Within G0W0 with the Bethe-Salpeter equation (from r2SCAN), CsK3SeS (R-3m) (remark: estimated for the indirect exciton, with the direct one at 3.38 eV) is found to have a calculated optical gap E_opt from G_0W_0 plus the Bethe-Salpeter equation of 3.24 eV. Within r2SCAN, Y2SrGe2Te (Pmmn, orthorhombic) is found to have a calculated bandgap of 0.0 eV.